When Rh2MgCaSi2 (P-3m1, No. 164) is calculated with DFT-r2SCAN, the density is 5.139 g/cm³, the mean nearest-neighbour distance is 2.575 Å, the a-axis length is 4.197 Å, the unit cell dimension c is 6.912 Å and the average distance from the Rh site to its 7 nearest neighbors is 2.525 Å.
When W (tungsten) (Im-3m, No. 229) (uniaxial strain ε = -1.5% along [110]) is calculated with DFT-r2SCAN, the density is 19.25 g/cm³, the mean nearest-neighbour distance is 2.724 Å, the shortest W–X distance (X in the first shell) is 2.724 Å, the longest W bond length in the first coordination shell is 2.760 Å and the mean lateral strain ε_lat is 0.423 %. Measurements on unstrained W (cubic, Im-3m) find a density of 19.35 g/cm³ (293 K).